compound, symmetry, system, theory, remark, result, measured
sapphire (alumina), -, "(0001) surface plane, 6.5 Å film", GGA-PBEsol, -, electron affinity 1.99 eV, Al2O3 (phase not stated): electron affinity = 1.92 eV
LiCuH2, I-42d, "(110) surface plane, 6.0 Å film", PBE+D3(BJ), doubtful: it includes the strain energy of another functional's geometry, surface energy 0.95 J/m2, -
ordered In0.25Al0.75As, Cc, -, GGA-PBEsol, -, hole mass (harmonic mean over directions) 0.199 m_e, -
Ga2NP, R3m, "neutral point defect V_{Ga} (next to 3 N and 1 P), 28-atom cell, from the pure elements", optB88-vdW, doubtful: it includes the strain energy of another functional's geometry, formation energy 3.00 eV, -
LiLu2Pt, Fm-3m, -, GGA-PBEsol, -, volume 19.6 Å³/atom, -
W5Re2, C2/m, "(110) surface plane, 8.6 Å film", GGA-PBEsol, -, work function 4.76 eV, -
CdBiS2Br, C2/m, -, HSE06@PBE, -, calculated band gap 2.56 eV, -
LuLaTe6, Amm2, "nanosheet, 2 layers", PBE+D3(BJ), doubtful, work function 4.79 eV, -
ordered Hg0.5Zn0.5Se, P3m1, "(11-20) surface plane, 8.3 Å film", HSE06 hybrid DFT, -, calculated smallest direct gap 2.127 eV, -
alpha-quartz SiO2, P3221, "(0001) surface, 7.3 Å film", MACE-MPA-0 (machine-learned potential), -, surface energy 2.20 J/m2, "SiO2 (quartz, P3121): mean surface energy = 0.78 J/m² (powder)"
PdAuSn8, C222, "(010) surface, 5.8 Å film", SevenNet-0 (machine-learned potential), -, surface energy 0.16 J/m2, -
BiSbTe3, -, "neutral point defect Te_{Sb} in a sheet, 20-atom cell", GGA-PBE, doubtful, net spin moment of the cell 0.333 μB; largest spin moment on one atom 0.068 μB, -